- Ge–O bond cleavage in GeCl2(OH)-OGeH3 (a cluster model of GeO2) by F⁻ in aqueous solution, 3 extra explicit H2O, [etchant] = 1 M, associative pathway: ωB97M-V/SMD//B3LYP-D4 (remark: this method missed its lab check; the change with temperature is unreliable) activation free energy at 80 °C (largest rise from the reactants or any earlier minimum) 44.9 kJ mol⁻¹, log10 k (Eyring, per bond, k in s⁻¹, 80 °C, 1 M etchant) 6.2
- reaction in water of the OH⁻ anion with the silicon nitride model compound Si(NH2)F2-N(SiH3)2 to break the Si–N bond, 3 extra explicit H2O, [etchant] = 1 M, associative pathway: ωB97M-V/SMD//B3LYP-D4 (remark: this method missed its lab check; the change with temperature is unreliable; ωB97M-V's Si-N barriers are far below those from measured etch rates) activation free energy at 80 °C (largest rise from the reactants or any earlier minimum) 62.6 kJ mol⁻¹, log10 k (Eyring, per bond, k in s⁻¹, 80 °C, 1 M etchant) 3.6
- aqueous WO2(OH)-OWO2OH + HBr reaction (W–O cleavage, WO3 cluster model), route starting with metal binding of the new group, in 1 M pre-associated etchant with 3 extra explicit solvent waters: ωB97M-V/SMD//B3LYP-D4 (remark: this method missed its lab check; the change with temperature is unreliable; the metal has fewer neighbors than in many solids, so may react far more easily than its film; the metal may hold too few waters; ωB97M-V's barriers on metals are below measured ones; forms with a further bridge, which can be much lower, were left out) activation free energy at 80 °C (largest rise from the reactants or any earlier minimum) 43.6 kJ mol⁻¹, log₁₀(k_TST/s⁻¹) per bond (80 °C, [preassociated etchant] = 1 M) 6.4
- In-O hydrolysis step in acidic wet etching of In2O3 (modeled by the InF2(H2O)-OIn(OH)2(H2O) cluster) with aqueous H3O⁺, with 3 extra water molecules treated explicitly, 1 mol L⁻¹ etchant, via hydrolysis: ωB97M-V/SMD//B3LYP-D4 (remark: this method missed its lab check; the change with temperature is unreliable; the metal has fewer neighbors than in many solids, so may react far more easily than its film; the metal may hold too few waters; ωB97M-V's barriers on metals are below measured ones; forms with a further bridge, which can be much lower, were left out) activation free energy at 80 °C (largest rise from the reactants or any earlier minimum) 54.6 kJ mol⁻¹, log10 k (Eyring, per bond, k in s⁻¹, 80 °C, 1 M etchant) 4.8, activation free energy at 160 °C (largest rise from the reactants or any earlier minimum) 56.8 kJ mol⁻¹, log10 k (Eyring, per bond, k in s⁻¹, 160 °C, 1 M etchant) 6.1
- the aqueous cleavage of the Ge-O bond of Ge(OH)3-OH by HCl, 3 further explicit waters, etchant at 1 mol/L, its parts already together, associative path: ωB97M-V/SMD//B3LYP-D4 (remark: this method missed its lab check; the change with temperature is unreliable) activation free energy at 80 °C (largest rise from the reactants or any earlier minimum) 35.6 kJ mol⁻¹, log₁₀(k_TST/s⁻¹) per bond (80 °C, [preassociated etchant] = 1 M) 7.6
- Si-Si bond-breaking attack of HF2⁻(aq) on the SiH2(OH)-SiH2SiH3 cluster model of silicon, 3 extra explicit H2O, [etchant] = 1 M, associative pathway: ωB97M-V/SMD//B3LYP-D4 (remark: this method missed its lab check; the change with temperature is unreliable) activation free energy at 80 °C (largest rise from the reactants or any earlier minimum) 63.2 kJ mol⁻¹, log10 k (Eyring, per bond, k in s⁻¹, 80 °C, 1 M etchant) 3.5
- aqueous oxidation of the Si-Si bond of SiH3-SiH3 (a cluster model of silicon) by peracetic acid, one-step oxidation, [etchant] = 1 M, 3 extra explicit H2O: ωB97M-V/SMD//B3LYP-D4 (remark: this method missed its lab check; the change with temperature is unreliable) activation free energy at 80 °C (largest rise from the reactants or any earlier minimum) 126.3 kJ mol⁻¹, log10 k (Eyring, per bond, k in s⁻¹, 80 °C, 1 M etchant) -5.8
- Si-Si bond-breaking attack of HF2⁻(aq) on the Si(SiH3)2F-SiH3 cluster model of silicon, 3 extra explicit H2O, [etchant] = 1 M, associative pathway: ωB97M-V/SMD//B3LYP-D4 (remark: this method missed its lab check; the change with temperature is unreliable; B3LYP-D4 and ωB97M-V disagree, so the saddle may be misplaced) activation free energy at 80 °C (largest rise from the reactants or any earlier minimum) 83.4 kJ mol⁻¹, log10 k (Eyring, per bond, k in s⁻¹, 80 °C, 1 M etchant) 0.5
- aqueous-phase silicon–nitrogen bond scission by H3PO4 in silicon oxynitride modeled as the Si(NHSiH3)(OSiH3)(OH)-NHSiH3 cluster, 3 extra explicit H2O, [etchant] = 1 M, associative pathway: ωB97M-V/SMD//B3LYP-D4 (remark: this method missed its lab check; the change with temperature is unreliable; ωB97M-V's Si-N barriers are far below those from measured etch rates) activation free energy at 80 °C (largest rise from the reactants or any earlier minimum) 58.4 kJ mol⁻¹, log10 k (Eyring, per bond, k in s⁻¹, 80 °C, 1 M etchant) 4.2, activation free energy at 160 °C (largest rise from the reactants or any earlier minimum) 77.8 kJ mol⁻¹, log10 k (Eyring, per bond, k in s⁻¹, 160 °C, 1 M etchant) 3.6
- the aqueous cleavage of the Si-O bond of Si(OH)-O at a bridgehead of the cage Si(OSiH2O)3SiH (a cluster model of SiO2) by HF, 3 further explicit waters, etchant at 1 mol/L, associative path: ωB97M-V/SMD//B3LYP-D4 (remark: this method missed its lab check; the change with temperature is unreliable) activation free energy at 80 °C (largest rise from the reactants or any earlier minimum) 68.2 kJ mol⁻¹, log10 k (Eyring, per bond, k in s⁻¹, 80 °C, 1 M etchant) 2.8
- Si–O bond cleavage in Si(OH)2F-OSiH3 (a cluster model of SiO2) by aqueous F⁻ in the presence of NH4⁺, associative reaction path, 1 M etchant as a preformed complex, 3 added explicit waters: ωB97M-V/SMD//B3LYP-D4 (remark: this method missed its lab check; the change with temperature is unreliable) activation free energy at 80 °C (largest rise from the reactants or any earlier minimum) 74.5 kJ mol⁻¹, log₁₀(k_TST/s⁻¹) per bond (80 °C, [preassociated etchant] = 1 M) 1.9
- aqueous GeH(GeH3)2-H + OH⁻ reaction (Ge–H scission in a cluster model of Ge), 6 additional explicit water molecules, 1 M etchant, direct pathway without adduct formation: ωB97M-V/SMD//B3LYP-D4 (remark: this method missed its lab check; the change with temperature is unreliable; ωB97M-V's barriers for Ge and SiGe are far above those from measured etch rates) activation free energy at 80 °C (largest rise from the reactants or any earlier minimum) 126.7 kJ mol⁻¹, log10 k (Eyring, per bond, k in s⁻¹, 80 °C, 1 M etchant) -5.9
- aqueous cleavage of the Si-H bond of Si(AsH2)(SiH3)(OH)-H (a cluster model of silicon with arsenic) by water, microsolvated by 3 additional waters, in pure water, associative channel: ωB97M-V/SMD//B3LYP-D4 (remark: this method missed its lab check; the change with temperature is unreliable) activation free energy at 80 °C (largest rise from the reactants or any earlier minimum) 111.1 kJ mol⁻¹, log10(k_Eyring/s⁻¹) per bond at 80 °C in pure water -3.6, activation free energy at 160 °C (largest rise from the reactants or any earlier minimum) 126.6 kJ mol⁻¹, log10(k_Eyring/s⁻¹) per bond at 160 °C in pure water -2.3
- aqueous oxidation of the Si-H bond of SiH-H on an edge of a ten-atom cage cut from silicon and capped with H, as on a (100) face (a cluster model of silicon) by H2O2, explicit solvation by 3 extra waters, 1 molar etchant, oxidation in more than one elementary step: ωB97M-V/SMD//B3LYP-D4 (remark: this method missed its lab check; the change with temperature is unreliable) activation free energy at 80 °C (largest rise from the reactants or any earlier minimum) 147.4 kJ mol⁻¹, log10 k (Eyring, per bond, k in s⁻¹, 80 °C, 1 M etchant) -8.9
- aqueous cleavage of the Si-O bond of SiF3-OPO(OH)2 (a cluster model of phosphosilicate glass) by F⁻, 3 extra explicit H2O, [etchant] = 1 M, associative pathway: ωB97M-V/SMD//B3LYP-D4 (remark: this method missed its lab check; the change with temperature is unreliable) activation free energy at 80 °C (largest rise from the reactants or any earlier minimum, on or off the pathway) 37.7 kJ mol⁻¹, log10 k (Eyring, per bond, k in s⁻¹, 80 °C, 1 M etchant) 7.3
- Si–O scission (cluster: Si(CH3)2(OH)-OSiH3, model for: low-k OSG, etchant: aq. HF2⁻), 3 extra explicit H2O, [etchant] = 1 M, associative pathway: ωB97M-V/SMD//B3LYP-D4 (remark: this method missed its lab check; the change with temperature is unreliable) activation free energy at 80 °C (largest rise from the reactants or any earlier minimum) 80.4 kJ mol⁻¹, log10 k (Eyring, per bond, k in s⁻¹, 80 °C, 1 M etchant) 1.0
- the aqueous cleavage of the Si-N bond of Si(NHSiH3)(OSiH3)(OH)-NHSiH3 (a cluster model of silicon oxynitride) by water, 3 further explicit waters, in pure water, associative path: ωB97M-V/SMD//B3LYP-D4 (remark: this method missed its lab check; the change with temperature is unreliable; ωB97M-V's Si-N barriers are far below those from measured etch rates) activation free energy at 80 °C (largest rise from the reactants or any earlier minimum) 98.4 kJ mol⁻¹, log10(k_Eyring/s⁻¹) per bond at 80 °C in pure water -1.7, activation free energy at 160 °C (largest rise from the reactants or any earlier minimum) 115.7 kJ mol⁻¹, log10(k_Eyring/s⁻¹) per bond at 160 °C in pure water -1.0
- Si-Si bond-breaking attack of OH⁻(aq) on the SiH2(OH)-Si(SiH3)3 cluster model of silicon, 3 extra explicit H2O, [etchant] = 1 M, associative pathway: ωB97M-V/SMD//B3LYP-D4 (remark: this method missed its lab check; the change with temperature is unreliable) activation free energy at 80 °C (largest rise from the reactants or any earlier minimum) 61.2 kJ mol⁻¹, log10 k (Eyring, per bond, k in s⁻¹, 80 °C, 1 M etchant) 3.8
- Si–C scission (cluster: Si(CH3)2(OH)-CH3, model for: low-k OSG, etchant: aq. OH⁻), 3 additional explicit water molecules, 1 M etchant, direct pathway without adduct formation: ωB97M-V/SMD//B3LYP-D4 (remark: this method missed its lab check; the change with temperature is unreliable; B3LYP-D4 and ωB97M-V disagree, so the saddle may be misplaced) activation free energy at 80 °C (largest rise from the reactants or any earlier minimum) 154.0 kJ mol⁻¹, log10 k (Eyring, per bond, k in s⁻¹, 80 °C, 1 M etchant) -9.9
- aqueous cleavage of the B-O bond of B(OH)2-OH by H2O2 (keeping its O-O bond), 3 extra explicit H2O, [etchant] = 1 M, associative pathway: ωB97M-V/SMD//B3LYP-D4 (remark: this method missed its lab check; the change with temperature is unreliable) activation free energy at 80 °C (largest rise from the reactants or any earlier minimum) 72.4 kJ mol⁻¹, log10 k (Eyring, per bond, k in s⁻¹, 80 °C, 1 M etchant) 2.2
- aqueous Si(OSiH3)2(OH)-OH + H3PO4 reaction (Si–O cleavage, SiO2 cluster model), 3 extra explicit H2O, [etchant] = 1 M, associative pathway: ωB97M-V/SMD//B3LYP-D4 (remark: this method missed its lab check; the change with temperature is unreliable) activation free energy at 80 °C (largest rise from the reactants or any earlier minimum) 73.1 kJ mol⁻¹, log10 k (Eyring, per bond, k in s⁻¹, 80 °C, 1 M etchant) 2.1, activation free energy at 160 °C (largest rise from the reactants or any earlier minimum) 90.2 kJ mol⁻¹, log10 k (Eyring, per bond, k in s⁻¹, 160 °C, 1 M etchant) 2.1
- the aqueous cleavage of the Si-Si bond of SiH(SiH3)(OH)-SiH3 (a cluster model of silicon) by H3PO4, 3 further explicit waters, etchant at 1 mol/L, direct path with no adduct: ωB97M-V/SMD//B3LYP-D4 (remark: this method missed its lab check; the change with temperature is unreliable) activation free energy at 80 °C (largest rise from the reactants or any earlier minimum) 119.4 kJ mol⁻¹, log10 k (Eyring, per bond, k in s⁻¹, 80 °C, 1 M etchant) -4.8, activation free energy at 160 °C (largest rise from the reactants or any earlier minimum) 136.6 kJ mol⁻¹, log10 k (Eyring, per bond, k in s⁻¹, 160 °C, 1 M etchant) -3.5
- the aqueous cleavage of the P-O bond of PO(OH)2-OPO(OH)2 (a cluster model of phosphosilicate glass) by water (helped by H3PO4), 3 further explicit waters, etchant at 1 mol/L, direct path with no adduct: ωB97M-V/SMD//B3LYP-D4 (remark: this method missed its lab check; the change with temperature is unreliable) activation free energy at 80 °C (largest rise from the reactants or any earlier minimum) 113.7 kJ mol⁻¹, log10 k (Eyring, per bond, k in s⁻¹, 80 °C, 1 M etchant) -3.9, activation free energy at 160 °C (largest rise from the reactants or any earlier minimum) 112.8 kJ mol⁻¹, log10 k (Eyring, per bond, k in s⁻¹, 160 °C, 1 M etchant) -0.6
- Si–O bond cleavage in Si(OSiH3)2(OH)-OSiH3 (SiO2 cluster model) by acetic acid in aqueous solution, 3 extra explicit H2O, [etchant] = 1 M, associative pathway: ωB97M-V/SMD//B3LYP-D4 (remark: this method missed its lab check; the change with temperature is unreliable) activation free energy at 80 °C (largest rise from the reactants or any earlier minimum) 92.1 kJ mol⁻¹, log10 k (Eyring, per bond, k in s⁻¹, 80 °C, 1 M etchant) -0.8
- reaction in water of the H2F3⁻ anion with the silicon nitride model compound Si(NH2)3-N(SiH3)2 to break the Si–N bond, 3 extra explicit H2O, [etchant] = 1 M, associative pathway: ωB97M-V/SMD//B3LYP-D4 (remark: this method missed its lab check; the change with temperature is unreliable; probably overstates the barrier, as another protonated group would leave first; ωB97M-V's Si-N barriers are far below those from measured etch rates) activation free energy at 80 °C (largest rise from the reactants or any earlier minimum, on or off the pathway) 77.3 kJ mol⁻¹, log10 k (Eyring, per bond, k in s⁻¹, 80 °C, 1 M etchant) 1.4
- aqueous cleavage of the Zn-O bond of Zn(OH)(H2O)2-OIn(OH)2(H2O) (a cluster model of an oxide of In, Ga, Zn or Sn, such as IGZO or ITO) by oxalic acid, microsolvated by 3 extra waters, 1 mol/L etchant, metal binds the entering ligand first: ωB97M-V/SMD//B3LYP-D4 (remark: this method missed its lab check; the change with temperature is unreliable; rough, as its top isn't a saddle; the metal has fewer neighbors than in many solids, so may react far more easily than its film; the metal may hold too few waters; ωB97M-V's barriers on metals are below measured ones; forms with a further bridge, which can be much lower, were left out) activation free energy at 80 °C (largest rise from the reactants or any earlier minimum) 43.6 kJ mol⁻¹, log10 k (Eyring, per bond, k in s⁻¹, 80 °C, 1 M etchant) 6.4
- aqueous cleavage of the Hf-N bond of Hf(NH2)3-NHHf(NH2)3 (a cluster model of a nitrogen-rich nitride of Hf) by water, hydrolysis in pure H₂O, 3 explicit waters in addition to the reactants: ωB97M-V/SMD//B3LYP-D4 (remark: this method missed its lab check; the change with temperature is unreliable; the metal has fewer neighbors than in many solids, so may react far more easily than its film; the metal may hold too few waters; ωB97M-V's barriers on metals are below measured ones; forms with a further bridge, which can be much lower, were left out) activation free energy at 80 °C (largest rise from the reactants or any earlier minimum) 55.6 kJ mol⁻¹, log10(k_Eyring/s⁻¹) per bond at 80 °C in pure water 4.6, activation free energy at 160 °C (largest rise from the reactants or any earlier minimum) 57.0 kJ mol⁻¹, log10(k_Eyring/s⁻¹) per bond at 160 °C in pure water 6.1
- the aqueous cleavage of the Si-O bond of Si(OSiH3)2F-OSiH3 (a cluster model of SiO2) by HCl, 3 further explicit waters, etchant at 1 mol/L, its parts already together, associative path: ωB97M-V/SMD//B3LYP-D4 (remark: this method missed its lab check; the change with temperature is unreliable) activation free energy at 80 °C (largest rise from the reactants or any earlier minimum) 96.5 kJ mol⁻¹, log₁₀(k_TST/s⁻¹) per bond (80 °C, [preassociated etchant] = 1 M) -1.4
- aqueous Si-Ge oxidation by CH3CO3H (SiGe cluster model: Si(OH)3-GeH3), explicit solvation by 3 extra waters, 1 molar etchant, oxidation in more than one elementary step: ωB97M-V/SMD//B3LYP-D4 (remark: this method missed its lab check; the change with temperature is unreliable; ωB97M-V's barriers for Ge and SiGe are far above those from measured etch rates) activation free energy at 80 °C (largest rise from the reactants or any earlier minimum) 93.1 kJ mol⁻¹, log10 k (Eyring, per bond, k in s⁻¹, 80 °C, 1 M etchant) -0.9
- the aqueous cleavage of the Si-C bond of Si(OH)3-CH2CH2SiH3 (a cluster model of SiC or SiCO) by acid hydrolysis with H3O⁺, 3 further explicit waters, etchant at 1 mol/L, dissociative path: ωB97M-V/SMD//B3LYP-D4 (remark: this method missed its lab check; the change with temperature is unreliable; probably too high, as the hydronium must stay beside the bond) activation free energy at 80 °C (largest rise from the reactants or any earlier minimum) 198.7 kJ mol⁻¹, log10 k (Eyring, per bond, k in s⁻¹, 80 °C, 1 M etchant) -16.5, activation free energy at 160 °C (largest rise from the reactants or any earlier minimum) 212.8 kJ mol⁻¹, log10 k (Eyring, per bond, k in s⁻¹, 160 °C, 1 M etchant) -12.7
- aqueous Al(OH)2(H2O)-OAl(OH)2(H2O) + NH3 reaction (Al–O cleavage, Al2O3 cluster model), microsolvated by 3 extra waters, 1 mol/L etchant, metal binds the entering ligand first: ωB97M-V/SMD//B3LYP-D4 (remark: this method missed its lab check; the change with temperature is unreliable; the metal has fewer neighbors than in many solids, so may react far more easily than its film; the metal may hold too few waters; ωB97M-V's barriers on metals are below measured ones; forms with a further bridge, which can be much lower, were left out) activation free energy at 80 °C (largest rise from the reactants or any earlier minimum) 50.9 kJ mol⁻¹, log10 k (Eyring, per bond, k in s⁻¹, 80 °C, 1 M etchant) 5.3
- aqueous germanium–hydrogen bond oxidation in the GeH2(SiH3)–H cluster model of SiGe with H2O2 as the oxidant, one-step oxidation, [etchant] = 1 M, 3 extra explicit H2O: ωB97M-V/SMD//B3LYP-D4 (remark: this method missed its lab check; the change with temperature is unreliable; B3LYP-D4 and ωB97M-V disagree, so the saddle may be misplaced; probably too high, as this functional overestimates saddles with a long O-O bond; ωB97M-V's barriers for Ge and SiGe are far above those from measured etch rates) activation free energy at 80 °C (largest rise from the reactants or any earlier minimum) 177.6 kJ mol⁻¹, log10 k (Eyring, per bond, k in s⁻¹, 80 °C, 1 M etchant) -13.4